Simulation summary

Calculations on zinc-blende SiGe with PET-MAD-S 1.6 (machine-learned potential) yield a highest zone-center phonon frequency of the computed cell of 411.2 1/cm.

With GGA-PBE, we obtain for CsRbH4P2O8 [Pm] a highest zone-center phonon frequency of the computed cell of 2810 1/cm.

Calculations on Tl2ScAlF8 [I4/mmm] with SevenNet-0 (machine-learned potential) yield a highest zone-center phonon frequency of the computed cell of 619.6 1/cm.

With r²SCAN, we obtain for Mg₂Cd₂CaZnO₆ [Cm, #8] a highest zone-center phonon frequency of the computed cell of 593.1 1/cm.

With GGA-PBEsol, we obtain for CsRbF2 [P4/mmm] a highest zone-center phonon frequency of the computed cell of 170.0 1/cm and a ΔH_mix relative to RbF (Fm3̄m) and CsF (Fm3̄m) of 13.87 meV/atom.

With GGA-PBE, we obtain for luzonite-type InGa₃N₄ a highest zone-center phonon frequency of the computed cell of 631.4 1/cm and a ΔH_mix relative to GaN (F4̄3m) and InN (F4̄3m) of 40.41 meV/atom.

Calculations on BaSr3Zr4O12 [Im-3m] with rigid-ion Morse (force field) yield a highest zone-center phonon frequency of the computed cell of 911.2 1/cm.

Calculations on CuAu-ordered Ga2SbAs [P-4m2] with PET-OMat-S (machine-learned potential) yield a highest zone-center phonon frequency of the computed cell of 230.9 1/cm and a ΔH_mix relative to GaAs (F4̄3m) and GaSb (F4̄3m) of 26.68 meV/atom.

Calculations on a freestanding sheet of Al₂BN₃ with GGA-PBEsol yield a highest zone-center phonon frequency of the computed cell of 1152 1/cm.

With GGA-PBEsol, we obtain for tetragonal NaNbO₃ [P4/mbm, #127] a highest zone-center phonon frequency of the computed cell of 863.2 1/cm.

Calculations on Tl₂AlInSe₄ [I4̄2m, #121] with r²SCAN yield a highest zone-center phonon frequency of the computed cell of 356.4 1/cm.

With PET-OMAD-S (machine-learned potential), we obtain for Be₄Se₃S [P4̄3m, #215] a highest zone-center phonon frequency of the computed cell of 613.6 1/cm and a ΔH_mix relative to BeSe (F4̄3m) and BeS (F4̄3m) of 10.80 meV/atom.

With r²SCAN, we obtain for AlN [F4̄3m, #216] a highest zone-center phonon frequency of the computed cell of 727.7 1/cm.

Calculations on ScBiAl2O6 [P42/mcm] with SevenNet-0+D3(BJ) (machine-learned potential) yield a highest zone-center phonon frequency of the computed cell of 779.9 1/cm.

Calculations on In4As2PSb [I-4] with PBE+D3(BJ) yield a highest zone-center phonon frequency of the computed cell of 293.7 1/cm and a ΔH_mix relative to In₄P₃Sb (I4̄2m) and In₄As₃Sb (I4̄2m) of 3.410 meV/atom.

Calculations on Y₃InN₄ [Pm3̄m, #221] with rev-vdW-DF2 (remark: doubtful: the pseudopotential, basis or grid may have caused an error) yield a highest zone-center phonon frequency of the computed cell of 483.0 1/cm.

With GGA-PBE, we obtain for zinc-blende InAs [F-43m] a highest zone-center phonon frequency of the computed cell of 198.0 1/cm.

With SevenNet-l3i5 (machine-learned potential), we obtain for YScAl₂N₄ [Cmmm, #65] a highest zone-center phonon frequency of the computed cell of 736.8 1/cm.

With r²SCAN, we obtain for In4Sb3As [P-43m] (remark: doubtful) a highest zone-center phonon frequency of the computed cell of 189.0 1/cm.

With GGA-PBEsol, we obtain for K₂Sn₂O₃ [R3̄m, #166] a highest zone-center phonon frequency of the computed cell of 685.9 1/cm.

Calculations on ScBiO₂Se [Cmcm, #63] with GGA-PBE yield a highest zone-center phonon frequency of the computed cell of 603.7 1/cm.

With GFN1-xTB (tight binding), we obtain for Al₃GaAs₄ [P4̄3m, #215] a highest zone-center phonon frequency of the computed cell of 339.5 1/cm and a ΔH_mix relative to GaAs (F4̄3m) and AlAs (F4̄3m) of -22.57 meV/atom.

With PET-MAD-S 1.6 (machine-learned potential), we obtain for Nb₃In [Pm3̄n, #223] a highest zone-center phonon frequency of the computed cell of 201.8 1/cm.

With rigid-ion Morse (force field), we obtain for BaSr₃Zr₂Sn₂O₁₂ [I4mm, #107] a highest zone-center phonon frequency of the computed cell of 971.8 1/cm.

Calculations on Ga₄Sb₃P [P4̄3m, #215] with GGA-PBE yield a highest zone-center phonon frequency of the computed cell of 289.4 1/cm.

Calculations on Sb₃AsTa₄O₁₆ [P2, #3] with MACE-MPA-0 (machine-learned potential) yield a highest zone-center phonon frequency of the computed cell of 898.8 1/cm.

Calculations on a freestanding sheet of BiSb₃S₆ with GGA-PBE yield a highest zone-center phonon frequency of the computed cell of 337.3 1/cm and an enthalpy of mixing from the two-dimensional end members Sb₂S₃ and Bi₂S₃ of the same structure type of -0.873 meV/atom.

Calculations on HfZr2N4 [I-42d] with GGA-PBEsol yield a highest zone-center phonon frequency of the computed cell of 775.2 1/cm and a ΔH_mix relative to Hf₃N₄ (I4̄3d) and Zr₃N₄ (I4̄3d) of 0.129 meV/atom.

Calculations on zinc-blende SnC [F4̄3m, #216] with PET-OMat-S+D3(BJ) (machine-learned potential) yield a highest zone-center phonon frequency of the computed cell of 637.6 1/cm.

Calculations on Si₃Ge [P4̄m2, #115] with DFT-LDA yield a highest zone-center phonon frequency of the computed cell of 497.4 1/cm and an alloy formation energy referenced to the Fd3̄m phases of germanium and silicon of 9.929 meV/atom.

With DFT-LDA, we obtain for Sr₂ZrTiO₆ [Fm3̄m, #225] a highest zone-center phonon frequency of the computed cell of 869.5 1/cm.

With GFN1-xTB (tight binding), we obtain for Al6As5P [Cm] a highest zone-center phonon frequency of the computed cell of 403.2 1/cm and a ΔH_mix relative to AlP (F4̄3m) and AlAs (F4̄3m) of -15.20 meV/atom.